Simulation summary

Ru(Me-amd)(CO) adsorbed on Ru(0001) (Me-amd: N,N'-dimethylacetamidinate) was studied in rev-vdW-DF2, where its total net Bader charge summed over the adsorbate atoms equals -0.53 e, its ΔWF on adsorption, 1.02 nm² per adsorbate equals -1.28 eV and its highest harmonic wavenumber of the adsorbate equals 3097 cm⁻¹.
the SiCl₂CH₂CHCH₂ adsorbate on the Ni/Si-terminated NiSi(111) facet was studied in rev-vdW-DF2, where its total net Bader charge summed over the adsorbate atoms equals -1.16 e, its ΔWF on adsorption, 1.16 nm² per adsorbate equals 0.07 eV and its highest harmonic wavenumber of the adsorbate equals 2976 cm⁻¹.
atomic Cl adsorbed on GaN(0001), with three Cl for every four top Ga atoms (coverage 0.95 per nm²) was studied in r2SCAN+rVV10 (remark: the slab has an unscreened polarization field; at best metastable, as a reacted form is lower in r2SCAN+rVV10), where its q_ads (Bader, net) equals -0.35 e, its vacuum level shift upon adsorption equals 0.07 eV and its magnitude of the net Hirshfeld spin moment on the adsorbate equals 0.35 μB.
TaF5 adsorbed on bare α-Al2O3(0001) (coverage 0.73 per nm², intact) was studied in r2SCAN+rVV10, where its q_ads (Bader, net) equals -0.52 e and its vacuum level shift upon adsorption equals 0.71 eV.
Within r2SCAN+rVV10, SnCl4 adsorbed on fluorinated monoclinic HfO2(-111), with 18.3 F per nm² (coverage 0.76 per nm², intact) (remark: the surface is metastable, as it has a lower form) is found to have a q_ads (Bader, net) of 0.05 e and a vacuum level shift upon adsorption of -0.07 eV.
Within r2SCAN+rVV10, Hf(OtBu)4 adsorbed on Mo(110), with half a layer of O in threefold hollows (2×1) (coverage 0.55 per nm², intact) (remark: at best metastable, as a reacted form is lower in r2SCAN+rVV10) is found to have a q_ads (Bader, net) of 0.07 e and an adsorbate-induced work-function shift, Δφ of -0.77 eV.
CHCHCHC adsorbed on Al/Rh-terminated RhAl(110) was studied in rev-vdW-DF2, where its total net Bader charge summed over the adsorbate atoms equals -1.22 e, its ΔWF on adsorption, 1.01 nm² per adsorbate equals -0.50 eV and its highest harmonic wavenumber of the adsorbate equals 3047 cm⁻¹.
RuCpEt(CO)2 adsorbed on dried amorphous SiO2, with strained, exposed Si and 1.4 free OH per nm² (coverage 0.69 per nm², intact) was studied in r2SCAN+rVV10 (remark: one small patch, and a learned potential made the glass; the surface is metastable, as it has a lower form), where its q_ads (Bader, net) equals 0.05 e and its vacuum level shift upon adsorption equals -0.16 eV.
Within r2SCAN+rVV10, CHF₃ adsorbed on F-terminated Si(100)-(2×1) with one F per dimer atom (coverage 0.85 per nm², intact) is found to have a q_ads (Bader, net) of -0.01 e and a vacuum level shift upon adsorption of -0.13 eV.
Rh(Me-amd) adsorbed on Rh(111) (Me-amd: N,N'-dimethylacetamidinate) was studied in rev-vdW-DF2, where its total net Bader charge summed over the adsorbate atoms equals -0.09 e, its ΔWF on adsorption, 1.01 nm² per adsorbate equals -1.66 eV and its highest harmonic wavenumber of the adsorbate equals 3089 cm⁻¹.
Within rev-vdW-DF2, SiH₃SiHSiH₃ adspecies on the Si termination of Mo₃Si(110) (remark: an adsorbate has partly split) is found to have a total net Bader charge summed over the adsorbate atoms of -0.39 e, a ΔWF on adsorption, 1.35 nm² per adsorbate of -0.25 eV and a highest harmonic wavenumber of the adsorbate of 2171 cm⁻¹.
Within rev-vdW-DF2, Ta(NH)I adsorbed on (101̄1)-oriented ε-TaN terminated by nitrogen atoms is found to have a total net Bader charge summed over the adsorbate atoms of -0.36 e, a ΔWF on adsorption, 1.12 nm² per adsorbate of 0.28 eV and a highest harmonic wavenumber of the adsorbate of 3333 cm⁻¹.
Within rev-vdW-DF2, CH₂CHCHC* on W(110) is found to have a total net Bader charge summed over the adsorbate atoms of -1.67 e, a ΔWF on adsorption, 1.14 nm² per adsorbate of -0.51 eV and a highest harmonic wavenumber of the adsorbate of 3043 cm⁻¹.
Within r2SCAN+rVV10, H₂O adsorbed on AlN(101̄0) carrying a single NH₂ on every top-layer Al and a single H on every top-layer N (coverage 1.08 per nm², intact) is found to have a q_ads (Bader, net) of -0.07 e and a vacuum level shift upon adsorption of 0.43 eV.
Within r2SCAN+rVV10, acetic acid adsorbed on TiN(111), with a full layer of NH in the places of the next N (coverage 1.08 per nm², intact) (remark: an idealized termination) is found to have a q_ads (Bader, net) of -0.04 e and an adsorbate-induced work-function shift, Δφ of 0.03 eV.
CH-precovered Ir(111) (7.8 CH per nm²) with adsorbed CH₂CH (1.03 nm² cell) was studied in rev-vdW-DF2, where its total net Bader charge summed over the adsorbate atoms equals -0.25 e, its ΔWF on adsorption equals -0.16 eV and its highest harmonic wavenumber of the adsorbate equals 2980 cm⁻¹.